With r²SCAN+rVV10 with HSE06 band edges, we obtain for a hexagonal Ti(10-10)/cubic LiI(100) Schottky contact (remark: this method failed a lab check: a barrier's change between two metals on one substrate) an electron barrier of 1.44 eV and a hole barrier of 3.52 eV.

Calculations on a TiSi2(021) [Cmcm]/cubic AlSb(110) Schottky contact with r²SCAN+rVV10 with HSE06 band edges (remark: this method failed a lab check: a barrier's change between two metals on one substrate) yield an electron barrier of 0.742 eV and a hole barrier of 0.812 eV.